Ti2Re2S7Te (space group Pm) | HSE06+D3(BJ) | theoretical band gap: 0.00 eV
AlAu6La2 (space group P-3m1), +0.8% uniaxial strain parallel to [0001] | r2SCAN | theoretical band gap: 0.00 eV